Calculated properties

According to r²SCAN+U, the (010) surface of CaMoO3 (P21/c) (ending in 2 O over O, from the bulk band edges) has an electron affinity χ of 2.88 eV. According to r2SCAN, the trigonal SrZn2As2(10-12) surface (P-3m1) (As termination above Zn, from the bulk band edges) has an electron affinity χ of 3.56 eV. At the HSE06 level, the (100) surface of cubic perovskite CsHgF3 (Pm-3m) (ending in HgF2 over CsF, from the bulk band edges) shows an electron affinity χ of 4.45 eV. At the HSE06 level, the monoclinic AgInAl4Se8(001) surface (C2) (AlSe termination above Se, from the bulk band edges) shows an electron affinity χ of 4.25 eV. At the r²SCAN+U level, the (01-12) surface of MnSn(BO3)2 (R-3) (ending in half a plane of B2O2 over 2 O, from the bulk band edges) shows an electron affinity χ of 3.99 eV. According to HSE06, the monoclinic MgGa2F6(31-1) surface (C2/c) (F termination above 2 F, from the bulk band edges) has an electron affinity χ of 3.12 eV. At the HSE06 level, the (11-1) surface of Ag3P11 (Cm) (ending in half a plane of Ag over P, from the bulk band edges) shows an electron affinity χ of 3.58 eV. According to HSE06, the (110) surface of RbCuO2 (Cmcm) (ending in Rb over 2 O, from the bulk band edges) has an electron affinity χ of 1.70 eV. At the r2SCAN level, the tetragonal Ba2ZnO2F2(105) surface (I4/mmm) (a half-occupied layer of O termination above BaF, from the bulk band edges) shows an electron affinity χ of 0.75 eV. At the HSE06 level, the orthorhombic Bi6Cr2O15(100) surface (Ccc2) (a half-occupied layer of O termination above O, from the bulk band edges) shows an electron affinity χ of 4.03 eV. At the HSE06 level, the tetragonal LiSrN(100) surface (P4_2/mmc) (a half-occupied layer of Li2N termination above Sr2N, from the bulk band edges) shows an electron affinity χ of 1.95 eV. At the r2SCAN level, the rhombohedral YOF(0001) surface (F termination above Y, from the bulk band edges) shows an electron affinity χ of 1.31 eV. At the HSE06 level, the (001) surface of Zn2Ge2AsP3 (C2) (ending in half a plane of As over Zn, from the bulk band edges) shows an electron affinity χ of 3.18 eV. At the HSE06 level, the tetragonal Hf2Pt2InSb(001) surface (I-42d) (Hf2InSb termination above 2 Pt, from the bulk band edges) shows an electron affinity χ of 3.33 eV. At the HSE06 level, the (100) surface of Li3Ga(BO3)2 (P-1) (ending in O over Li2B, O and O, from the bulk band edges) shows an electron affinity χ of 1.05 eV. At the HSE06 level, the tetragonal Cu2GaAlTe4(103) surface (I-42m) (a half-occupied layer of Cu termination above Te and Ga, from the bulk band edges) shows an electron affinity χ of 3.99 eV. According to r²SCAN+rVV10, the hexagonal GeSb2Te4(0001) surface (Te termination above Sb, from the bulk band edges) has an electron affinity χ of 4.25 eV. At the r²SCAN+rVV10 level, the tetragonal Ba8AgBi5(100) surface (I-4) (a half-occupied layer of AgBi termination above 2 Ba, from the bulk band edges) shows an electron affinity χ of 2.57 eV. According to HSE06, the tetragonal SrSnO3(100) surface (O termination above SrSnO, from the bulk band edges) has an electron affinity χ of 4.11 eV. According to HSE06, the (40-1) surface of Ag2ZrTe3 (C2/m) (ending in Te over half a plane of Ag and Te, from the bulk band edges) has an electron affinity χ of 4.25 eV. According to HSE06, the olivine-type MgAl2S4(010) surface (a half-occupied layer of AlS2 termination above MgAlS2, from the bulk band edges) has an electron affinity χ of 3.63 eV. At the r2SCAN level, the (100) surface of calciborite (CaB2O4) (Pccn) (CaO (out of CaO3) termination above B, 2 O (out of CaO3), B2O2 and CaO3, from the bulk band edges) (remark: The electron affinity lies outside the usual range, so it may be wrong) shows an electron affinity χ of -3.20 eV. At the HSE06 level, the rhombohedral K2SrNb6Cl18(01-12) surface (R-3) (Cl termination above K, 2 Cl and Nb, from the bulk band edges) shows an electron affinity χ of 3.58 eV. At the HSE06 level, the hexagonal RbNiBr3(11-20) surface (P6_3/mmc) (a half-occupied layer of RbNiBr termination above Br, from the bulk band edges) shows an electron affinity χ of 2.84 eV.